transition-state theory on optB88-vdW//r²SCAN+rVV10 gives the reaction Ru(acac)2(CO)2 → Ru(acac)2(CO)* + CO (Ru(acac)2(CO)2 = bis(acetylacetonato)dicarbonylruthenium) on amorphous SiO2 with 4.1 OH per nm² (1.45 nm² cell, gas at 10 Pa) (remark: r2SCAN+rVV10 missed its lab check on sticking probabilities; one patch of a glass that a learned potential made; the slab has a lower form; with estimated vibrations) a log10 of the site-normalised net rate (s⁻¹) at 150 °C, parallel reactions not considered of -10.9, a log10 of the site-normalised net rate (s⁻¹) at 250 °C, parallel reactions not considered of -8.6, a log10 of the site-normalised net rate (s⁻¹) at 350 °C, parallel reactions not considered of -7.9 and a log10 of the site-normalised net rate (s⁻¹) at 450 °C, parallel reactions not considered of -7.3.
transition-state theory on rev-vdW-DF2//r²SCAN+rVV10 gives the reaction O-H* + Si2H6 → O-SiH2(SiH3)* + H2 on OH-terminated amorphous Al2O3 (7.2 OH nm⁻²) (1.11 nm² periodic slab, gas held at 10 Pa) (remark: this method missed its lab check on sticking probabilities; includes a surface proton's move; one patch of a glass that a learned potential made; the slab has a lower form; with estimated vibrations) a log10 of the site-normalised net rate (s⁻¹) at 150 °C, parallel reactions not considered of -5.6, a log10 of the site-normalised net rate (s⁻¹) at 250 °C, parallel reactions not considered of -4.7, a log10 of the site-normalised net rate (s⁻¹) at 350 °C, parallel reactions not considered of -4.0 and a log10 of the site-normalised net rate (s⁻¹) at 450 °C, parallel reactions not considered of -3.5.
transition-state theory on rev-vdW-DF2//r²SCAN+rVV10 gives the reaction Hf(NEtMe)4 → HfC12H32N4(H)* (in which the surface's O-H bond parts, with what it took from the surface in brackets; Hf(NEtMe)4 = tetrakis(ethylmethylamido)hafnium) at a full inhibitor layer of butanethiol (bound by BuSH + OH* → C4H9S* + H2O; 3.3 per nm²) on OH-terminated amorphous HfO2 (6.7 OH nm⁻²) (1.19 nm² periodic slab, gas held at 10 Pa) (remark: not checked against measurements; from a constrained structure, not a true saddle; one patch of a glass that a learned potential made; the product can fall back, so it assumes a further step that takes 1 s; the top may be a constrained point on the way into the layer; with estimated vibrations) a log10 of the site-normalised net rate (s⁻¹) at 150 °C, parallel reactions not considered of -7.8, a log10 of the site-normalised net rate (s⁻¹) at 250 °C, parallel reactions not considered of -9.7 and a log10 of the site-normalised net rate (s⁻¹) at 350 °C, parallel reactions not considered of -11.4.
transition-state theory on optB88-vdW//r²SCAN+rVV10 gives the reaction HfCp(NMe2)3 → C11H22HfN3* + H* (by C-H scission; HfCp(NMe2)3 = (cyclopentadienyl)tris(dimethylamido)hafnium) on H/Ru(0001) (θ = 1 ML, fcc hollows) (1.01 nm² periodic slab, gas held at 10 Pa) (remark: r2SCAN+rVV10 missed its lab check on sticking probabilities; a lower, reacted state exists; another reaction may be faster; assumes that the H is carried off) a log10 of the site-normalised net rate (s⁻¹) at 150 °C, parallel reactions not considered of -3.9, a log10 of the site-normalised net rate (s⁻¹) at 250 °C, parallel reactions not considered of -3.6, a log10 of the site-normalised net rate (s⁻¹) at 350 °C, parallel reactions not considered of -3.3 and a log10 of the site-normalised net rate (s⁻¹) at 450 °C, parallel reactions not considered of -3.1.
transition-state theory on ωB97M-V//r²SCAN+rVV10 predicts that the reaction O-H* + HfCp2Me2 → O-Hf(C5H5)Me2* + CpH (HfCp2Me2 = bis(cyclopentadienyl)dimethylhafnium) on β-Si3N4(0001) surface with OH and NH densities of 6.0 and 6.0 nm⁻², respectively (1.50 nm² periodic slab, gas held at 10 Pa) (remark: r2SCAN+rVV10 missed its lab check on sticking probabilities; the slab has a lower form; with estimated vibrations) has a log10 of the site-normalised net rate (s⁻¹) at 150 °C, parallel reactions not considered of -14.6, a log10 of the site-normalised net rate (s⁻¹) at 250 °C, parallel reactions not considered of -12.2, a log10 of the site-normalised net rate (s⁻¹) at 350 °C, parallel reactions not considered of -10.5 and a log10 of the site-normalised net rate (s⁻¹) at 450 °C, parallel reactions not considered of -9.2.
transition-state theory on r²SCAN+rVV10 predicts that the reaction [C5H7O2]* + Hf(NMe2)4 → NMe2* + [C5H7O2]Hf(NMe2)3* (Hf(NMe2)4 = tetrakis(dimethylamido)hafnium) at a full inhibitor layer of acetylacetone (enol) (bound by Hacac → C5H7O2* + ½ H2; 2.7 per nm²) on bare W(110) (1.48 nm² cell, gas at 10 Pa) (remark: not checked against measurements; from a constrained structure, not a true saddle; the final products' energy is unknown; with estimated vibrations) has a log10 of the site-normalised net rate (s⁻¹) at 150 °C, parallel reactions not considered of -33.9, a log10 of the site-normalised net rate (s⁻¹) at 250 °C, parallel reactions not considered of -28.7 and a log10 of the site-normalised net rate (s⁻¹) at 350 °C, parallel reactions not considered of -25.2.
transition-state theory on r²SCAN+rVV10 predicts that the reaction Ru(tmm)(CO)3 → Ru(tmm)(CO)2* + CO* (Ru(tmm)(CO)3 = tricarbonyl(trimethylenemethane)ruthenium) at a full inhibitor layer of ethanethiol (bound by EtSH → C2H5S* + ½ H2; 5.0 per nm²) on clean TiN(100) (1.78 nm² periodic slab, gas held at 10 Pa) (remark: not checked against measurements; a higher saddle may lie on the way; from a constrained structure, not a true saddle; its electronic state is in doubt; the product can fall back, so it assumes a further step that takes 1 s; with estimated vibrations) has a log10 of the site-normalised net rate (s⁻¹) at 150 °C, parallel reactions not considered of -25.6, a log10 of the site-normalised net rate (s⁻¹) at 250 °C, parallel reactions not considered of -23.3 and a log10 of the site-normalised net rate (s⁻¹) at 350 °C, parallel reactions not considered of -21.7.
transition-state theory on r²SCAN+rVV10 predicts that the reaction MoO2Cl2 → MoO2Cl* + Cl* at a full inhibitor layer of HCOOH (bound by HCOOH → CHO2* + ½ H2; 7.2 per nm²) on bare Mo(110) surface (1.54 nm² periodic slab, gas held at 10 Pa) (remark: not checked against measurements; the adsorbed precursor is ionized, so this holds only at about one per cell; the product can fall back, so it assumes a further step that takes 1 s; the top may be a constrained point on the way into the layer; with estimated vibrations) has a log10 of the site-normalised net rate (s⁻¹) at 250 °C, parallel reactions not considered of -19.9, a log10 of the site-normalised net rate (s⁻¹) at 400 °C, parallel reactions not considered of -18.7 and a log10 of the site-normalised net rate (s⁻¹) at 550 °C, parallel reactions not considered of -17.8.